Calculated properties

formula & space group & case & functional & remark & electron band mass [m_e] \\
\hline
yttrium aluminum nitride (YAlN2) & P3m1, No. 156 & - & GGA-PBEsol & - & 0.31 \\
gold copper chloride (AuCuCl2) & P3m1, No. 156 & - & WC & - & 0.20 \\
NaHgAs3O6 & R3 & - & GGA-PBEsol & doubtful & 1.09 \\
Cd5PbS2Se4 & Cm, No. 8 & +0.75% [010] uniaxial strain & DFT-LDA & - & 0.18 \\
indium aluminum nitride (In2AlN3) & P3m1, No. 156 & - & PBEsol+D3 & - & 0.08 \\
NaCl-type rubidium bromide & - & - & DFT-LDA & - & 0.35 \\
lead mercury iodide (PbHgI4) & P3m1, No. 156 & - & optB88-vdW+U & - & 0.57 \\
PbSe & - & sheet, +1% uniaxial strain in its plane, at right angles to a shortest lattice vector & rVV10 & - & 0.13 \\
Tl2SeBr6 & Fm-3m & - & r²SCAN & - & 0.36 \\
indium gallium selenide (In3GaSe4) & P3m1, No. 156 & (10-10) biaxial strain, ε = -1% & PBE+D3(BJ) & doubtful: the gap is so narrow that the bands may be inverted & 0.06 \\
Zr2GeSiO8 & Cmmm, No. 65 & - & optB88-vdW & - & 0.42 \\
Al4Se3S & P3m1 & -3% biaxial strain in the (0001) plane & r²SCAN & doubtful & 0.61 \\
Ga5P3As2 & R3m & - & GGA-PBE & - & 0.06 \\
NaZnCO3F & P-6m2 & at 4 GPa & vdW-DF-cx & - & 0.43 \\
molybdenum disulfide & - & atomically thin sheet, biaxial in-plane strain ε = +4.5% & DFT-LDA & - & 0.36 \\
In2ClI & Amm2, No. 38 & - & GLLB-SC & - & 0.30 \\
Zn5SeTe4 & R3m, No. 160 & - & DFT-LDA & - & 0.10 \\
scandium gallium nitride (Sc3Ga2N5) & R-3m, No. 166 & same cell size and shape as Sc3In2N5 & GGA-PBE & - & 0.50 \\
strontium titanium tin oxide (Sr2TiSnO6) & P4/m, No. 83 & (110) biaxial strain, ε = -2.25% & RPBE & - & 0.48 \\
SnSi2C3 & Cm, No. 8 & - & GGA-PBEsol & - & 0.31 \\
PbGe3Se4 & Pm, No. 6 & (001) biaxial strain, ε = +1.5% & GLLB-SC & - & 0.49 \\
lithium metaarsenite & R-3m, No. 166 & - & DFT-LDA & doubtful & 0.42 \\
Ca2OF2 & Cmmm, No. 65 & under an applied pressure of 3 GPa & GLLB-SC & - & 0.69 \\
K2SnGeCl6 & Pm & +0.75% biaxial strain in the (100) plane & GGA-PBEsol & - & 1.37 \\